Calculated properties

compound, space group, theory, remark, energy of mixing from AgAl3As2Te2 and AgAl3P2Te2 in the P-4m2 structure [meV/atom]
Ag2Al6As3PTe4, Fmm2, TPSS, doubtful: it includes the strain energy of another functional's geometry, 0.881